{"formula": "Au2GeSb", "sg": "R-3m", "case": "(11-20) surface, 4.0 Å film", "xc": "DFT-HSE06", "density of states within about 0.2 eV of the Fermi level [states/eV per atom]": 0.348}
{"formula": "tetragonal Ni3RuY4(110) surface", "sg": "P4/mmm, No. 123", "case": "film 9.5 angstroms in thickness", "xc": "DFT-HSE06", "density of states within about 0.2 eV of the Fermi level [states/eV per atom]": 0.515}
{"formula": "antipolar orthorhombic HfO2(010) surface", "case": "film 15.0 angstroms in thickness", "xc": "DFT-HSE06", "ionization energy [eV]": 8.13}
{"formula": "tetragonal AsFe2PSr", "sg": "I4mm, No. 107", "case": "substitutional Pb impurity at the As site, substituted fraction x = 1/5", "xc": "r2SCAN+SOC", "density of states within about 0.4 eV of the Fermi level [states/eV per atom]": 0.682}